Simulation summary

Formula & System & Method & Remark & Average bond length for the stretching mode [angstrom] \\
\hline
α-cristobalite SiO$_2$(101) with a single-silanol density of 4.9 nm⁻² & band of the antisymmetric Ga-C stretch of CH3 bonded to Ga (2 modes per cell) at the reacting site after the step Hf-O-H* + GaMe3 → Hf-O-GaMe2* + CH4 (earlier: HfCl4 binds at O-H and loses Cl as HCl, then H2O replaces the grafted group's Cl with OH, releasing HCl (three times)), cell area 1.6 nm² & DFT-PBEsol & the product may have lower forms & 1.945 \\